DFT results

| Compound | Case | Functional | Remark | Result |
|---|---|---|---|---|
| a Si dangling bond (backed by two Si and one O) with added H near the interface of Hf0.5Zr0.5O2/SiO2 on Si(001) | 0.5 Å into the Si from interface 4, the lower (001) face of Si against SiO2 | HSE06 hybrid DFT | one site in one model; a lower structure may be missing; this method missed its lab check | energy gain on capture of a free H atom (positive if bound) without change of the charge state 0 3.64 eV; binding energy relative to an isolated H atom with the Fermi level at the Si valence band maximum (positive = bound) 3.39 eV; H binding energy with respect to the isolated atom, Fermi energy at the centre of the Si band gap (positive if binding is favourable) 3.64 eV; E_bind (isolated H atom reference, E_F = E_CBM(Si), > 0 if bound) 3.61 eV |
| an O vacancy with added H near the interface of SiO2 on the polar faces of 4H-SiC | 5.0 Å into the amorphous SiO2 from interface 1, the Si face, (0001), of 4H-SiC against SiO2 | HISS | one site in one model; not checked against measurements | energy gain on capture of a free H atom (positive if bound) without change of the charge state +1 4.30 eV; energy gain on capture of a free H atom (positive if bound) without change of the charge state 0 2.09 eV; energy gained on binding a free H atom with the Fermi level at the top of the 4H-SiC valence band 3.26 eV; binding energy relative to an isolated H atom with the Fermi level at midgap of 4H-SiC (positive = bound) 2.20 eV; H removal energy referenced to the free atom at E_F = E_v + E_g of 4H-SiC (positive if bound) 2.09 eV |
| V_O–H complex near the a-HfO2/a-SiO2 interface | 5.5 Å into the amorphous SiO2 from interface 1 | HISS | one site in one model; the passivant doesn't stay bonded at the defect; its depth differs with its charge; not checked against measurements | hydrogen binding energy (positive when bound, relative to the free atom) for E_F at the bottom of the conduction band of amorphous HfO2 3.03 eV |
| Sn on Ga's site with added H near the interface of amorphous Al2O3 on amorphous InGaZnO4 | 2.5 Å into the amorphous InGaZnO4 from interface 2 | HSE06 hybrid DFT | one site in one model; not checked against measurements | detachment energy of hydrogen as a free atom when the Fermi level lies at the valence band edge of amorphous InGaZnO4 5.17 eV; hydrogen binding energy (positive when bound, relative to the free atom) for a midgap Fermi level in amorphous InGaZnO4 3.86 eV; hydrogen binding energy (positive when bound, relative to the free atom) for E_F at the bottom of the conduction band of amorphous InGaZnO4 2.55 eV |
| Ca on Ga's site with added H near the interface of Si3N4 on the polar faces of GaN | 3.0 Å into the GaN from interface 1, the Ga face, (0001), of GaN against Si3N4 | r2SCAN meta-GGA | one site in one model; its depth differs with its charge; not checked against measurements | energy gain upon attaching an isolated hydrogen atom with the electron chemical potential at the VBM of GaN 4.76 eV; H binding energy E_b (free-atom reference, positive if bound, E_F at GaN midgap) 3.58 eV; energy gain on capture of a neutral H atom from vacuum (Fermi level at the GaN conduction-band minimum, positive if exothermic) 2.40 eV |
| B replacing one Si atom near the interface of the SiO2/Si(001) stack after H addition | 0.6 Å into the Si from interface 1 | HISS | one site in one model; not checked against measurements | energy gain on capture of a free H atom (positive if bound) without change of the charge state +1 2.13 eV; energy gain on capture of a free H atom (positive if bound) without change of the charge state 0 3.29 eV; energy gain on capture of a free H atom (positive if bound) without change of the charge state -1 0.50 eV; binding energy relative to an isolated H atom with the Fermi level at the Si valence band maximum (positive = bound) 3.29 eV; H binding energy with respect to the isolated atom, Fermi energy at the centre of the Si band gap (positive if binding is favourable) 3.29 eV; E_bind (isolated H atom reference, E_F = E_CBM(Si), > 0 if bound) 2.86 eV |
| an N vacancy with added H near the interface of Al2SiO5 on GaN(0001) | 0.8 Å into the GaN from interface 2, the N face, (000-1), of GaN against Al2SiO5 | HSE06 hybrid DFT | one site in one model; includes a wider rearrangement of the stack; not checked against measurements | energy gain on capture of a free H atom (positive if bound) without change of the charge state +1 1.30 eV |
| carbon substituting for oxygen together with added hydrogen near the amorphous SiO2/amorphous InGaZnO4 interface | 2.2 Å into the amorphous InGaZnO4 from interface 2 | HISS | one site in one model; includes a wider rearrangement of the stack; an unsure charge correction; the passivant doesn't stay bonded at the defect; not checked against measurements | energy gain on capture of a free H atom (positive if bound) without change of the charge state +4 1.03 eV; detachment energy of hydrogen as a free atom when the Fermi level lies at the valence band edge of amorphous InGaZnO4 5.69 eV; hydrogen binding energy (positive when bound, relative to the free atom) for a midgap Fermi level in amorphous InGaZnO4 3.91 eV |